When FePdP (P4/nmm) is calculated with HSE, the computed band gap is 0.0 eV.
When Br substituting for O in CdO (Fm-3m) (1 in 16) is calculated with HSE, the density of states within about 0.4 eV of the Fermi level is 0.033 states/eV per atom.